First-principles data

r2SCAN+rVV10 run on Mn2FePt9 (P-3m1) finished: calculated bandgap energy = 0.00 eV
r2SCAN meta-GGA run on Zn4Sn3SiP8 (C2) finished: calculated minimum direct band gap = 1.565 eV
GGA-PBEsol run on BaAu4Bi4 (I4/m) finished: atomic volume = 27.2 Å^3/atom
r2SCAN+rVV10 run on TaNbPdS6 (Cm) finished: DOS near E_F (about ±0.2 eV) = 0.121 states/eV per atom
r2SCAN meta-GGA run on AuBi2S3F (P21/m) finished: atomic volume = 22.5 Å^3/atom
r2SCAN+D3(BJ)-ATM run on C5H6N2O4 (P-1), +3% biaxial strain in the (010) plane finished: calculated minimum direct band gap = 3.623 eV
r2SCAN meta-GGA run on In3Al2As2Sb3 (R3m) finished: formation enthalpy = -0.31 eV atom⁻¹
DFT-LDA run on Hf2Co3NiSi4 (P-4m2) finished: atomic volume = 12.7 Å^3/atom
GGA-PBEsol run on V4TiSSe9 (P3m1) (remark: doubtful: it includes the strain energy of another functional's geometry) finished: formation enthalpy = -0.80 eV atom⁻¹
HSE06 hybrid DFT run on Mg4ZnGa (P4/mmm), +3% uniaxial strain along [100] finished: DOS near E_F (about ±0.2 eV) = 0.325 states/eV per atom
GGA-PBEsol run on Ta6WPd (I4/mmm) (remark: without LO-TO splitting) finished: highest optical phonon frequency at Γ = 191 cm-1
r2SCAN meta-GGA run on Sc2InN (R-3m), +1% uniaxial strain along [0001] finished: DOS near E_F (about ±0.2 eV) = 0.497 states/eV per atom, mean carrier speed at the Fermi energy = 4.729 10⁵ m/s, strain energy = 0.961 meV/atom, stress along the uniaxial loading direction (positive for tension) = 1.965 GPa
GGA-PBEsol run on FrCrF6 (R-3m), spins alternating (10-10) planes finished: magnetization M = 0.00 μB/atom
AM05+U+SOC run on LiRuSi2O6 (R3) finished: calculated bandgap energy = 0.00 eV
GGA-PBEsol run on K2TeCl4I2 (I4/m) finished: C13 = 8.97 GPa, C33 = 18.77 GPa, C44 = 6.43 GPa, Poisson's ratio (Voigt–Reuss–Hill average) = 0.294, longitudinal wave speed c_L in a polycrystal = 2.148 km s⁻¹, aggregate shear-wave velocity V_S = 1.160 km s⁻¹
Hartree-Fock run on S (C2/m) finished: calculated bandgap energy = 5.81 eV [observed: S (Fddd): band gap 2.5 eV]